{"compound": "clean Ni(111)", "system": "ordered monolayer of the carboxylic acid C12H24O3 (R-COOH → RCOO* + ½ H2, R = 11-hydroxyundecyl), molecules packed at 4.81 per nm², 1 to a cell", "method": "rev-vdW-DF2", "remark": "not checked against measurements; uncertain by about 0.2 μB", "change in the ferromagnetic slab's spin moment on coating [μB per molecule]": 0.2}
{"compound": "clean Co(0001)", "system": "ordered monolayer of the phosphonic acid C7H9O3P (R-PO(OH)2 → RPO3H* + ½ H2, R = benzyl), molecules packed at 3.81 per nm², 2 to a cell", "method": "rev-vdW-DF2", "remark": "not checked against measurements; uncertain by about 0.2 μB", "change in the ferromagnetic slab's spin moment on coating [μB per molecule]": -0.1}